Simulation summary

The (100) surface of Zr6PdIn (I4/mmm) (11.0 Å film) was studied in PBEsol, where its work function equals 3.89 eV.
TiHf4NbC6 (P3m1) was studied in LDA, where its density of states within about 0.4 eV of the Fermi level equals 0.214 states/eV per atom.
Within HSE06, triclinic ordered GaAlTe₁.₅Se₁.₅ (P1) is found to have a hole mass (harmonic mean over directions) of 0.566 m_e and an energy of mixing from GaAlTe3 and GaAlSe3 in the Cc structure of 30.59 meV/atom.
Within MACE-MPA-0 (machine-learned potential), substitutional Tl on the Sn site (Tl_{Sn}) (next to 2 Ge, 1 Si and 1 Sn) in monoclinic ordered Sn₀.₃₇₅Ge₀.₃₇₅Si₀.₂₅ (Pm) (1 in every 12 substituted) is found to have a substitution energy of 0.86 eV.
A sheet of Na2UI6 (R-3) (2 layers) was studied in r2SCAN+D3(BJ) (remark: doubtful: the reference from which the result counts may be unsound), where its cleavage energy equals 0.03 J/m2.
Within MACE-MPA-0 (machine-learned potential), tetragonal Al₅Fe₂Ti (I4/mmm) (remark: doubtful: it relaxed to a cell whose proportions differ from the given one's by over 8%) is found to have a formation energy of -0.37 eV/atom.
Within r2SCAN+SOC, a neutral Pb interstitial in Pb2CdSSe2 (I4mm) (30-atom cell, from the pure elements) (remark: doubtful: it includes the strain energy of another functional's geometry) is found to have a formation energy of 2.66 eV.
Within r2SCAN+rVV10, neutral antisite C on the N sublattice (C_{N}) in tetragonal NiCsC₂N₂Br (I4/mmm) (cell size N_atoms = 28) is found to have a net spin moment of the cell of 3 μB and a largest spin moment on one atom of 1.593 μB.
Within PBEsol, a (110)-oriented surface of cubic HgBaKSb (F4̄3m) (14.4 Å thick layer) is found to have an electron affinity of 2.35 eV.
Within r²SCAN, the (10-10) surface of ZrTiSn (P-62m) (12.9 Å film) is found to have a work function of 3.78 eV.
Within r2SCAN+SOC, substitutional Sc on the Zr site (Sc_{Zr}) in trigonal ordered Hf₁.₅Zr₀.₅BiP (P3m1) (1 in every 4 substituted) (remark: doubtful: it includes the strain energy of another functional's geometry) is found to have a substitution energy of -0.18 eV.
Within MGGAC, a (010)-oriented surface of monoclinic WCaO₄ (P2/c) (11.5 Å thick layer) is found to have a calculated smallest direct gap of 4.431 eV.
Within PBEsol, a (10-10) film of CsVMo2O8 (about 15 Å thick, with W for the outermost Mo) is found to have a mean distance to the nearest neighbour of 1.850 Å, a height between the outermost atoms of 12.76 Å and a distance from a replaced site to the nearest atom of the rest of the film of 1.725 Å.
Substitutional Sn on the Bi site (Sn_{Bi}) in rhombohedral Bi₂Sr₃Se₆ (R3̄m) (1 in every 6 substituted) was studied in HISS, where its calculated gap between filled and empty levels equals 0.591 eV, its net spin moment of the cell equals 1 μB and its largest spin moment on one atom equals 0.214 μB.
Substitutional Hf on the Ta site (Hf_{Ta}) in 1T-TaS₂ (1 in every 9 substituted) was studied in r2SCAN-L (remark: doubtful: it includes the strain energy of another functional's geometry), where its substitution energy equals -1.59 eV.
A (100)-oriented surface of tetragonal CoCu₂Sr₂O₂Se₂ (I4/mmm) (3.9 Å thick layer) was studied in PBEsol, where its mean distance to the nearest neighbour equals 2.221 Å, its distance between the film's outermost nuclei equals 7.383 Å and its shortest distance between two atoms equals 1.941 Å.
Within r2SCAN+SOC, tetragonal La₈GeSe₇ (I4/mmm) is found to have a density of states within about 0.4 eV of the Fermi level of 0.530 states/eV per atom.
Within mBEEF, the (100) surface of HfTi2C (Cmmm) (11.4 Å film) is found to have a work function of 4.00 eV.
CsSmS2 (P63/mmc) was studied in PBEsol, where its formation energy equals -1.72 eV/atom.
Neutral antisite Zr on the Hf sublattice (Zr_{Hf}) in monoclinic ordered Hf₀.₅Zr₀.₅GeO₄ (Pm) (48-atom supercell, referenced to the pure elements) was studied in PBEsol (remark: doubtful: the cell isn't fully relaxed), where its formation energy equals 0.24 eV.
A (101̄0)-oriented surface of rhombohedral ordered Sc₀.₅Ga₀.₅N (R3̄m) (5.4 Å thick layer) was studied in GAM, where its ionization potential equals 3.44 eV.
Within r²SCAN, substitutional P on the As site (P_{As}) in hexagonal Nb₂BAs (P6₃/mmc) (1 in every 8 substituted) is found to have a lattice constant a of 3.382 Å, a lattice constant c of 11.96 Å, a mean distance from the doped site to its 6 nearest neighbours of 2.607 Å and a change in volume per atom of -0.600 %.
In3Al3As4Sb2 (P2) was studied in WC, where its calculated widest gap near the Fermi level equals 0.482 eV and its calculated gap between filled and empty levels equals 0.482 eV.
A (110)-oriented surface of cubic AuPtCaSr (F4̄3m) (10.2 Å thick layer) was studied in TM (remark: doubtful: it includes the strain energy of another functional's geometry), where its surface energy equals 0.75 J/m2.